Calculated properties

Crystal; Symmetry; Method; zz component of the Pd electric-field-gradient tensor in its principal axis system [×10²¹ V/m²]; Pd quadrupolar asymmetry parameter η_Q; Pd quadrupolar coupling constant C_Q (absolute value) [MHz]; Position of the highest-frequency peak in the palladium NQR spectrum [MHz]
Mg4PdGa3; Pmm2; r2SCAN; -2.42; 0.20; 38.6; 11.5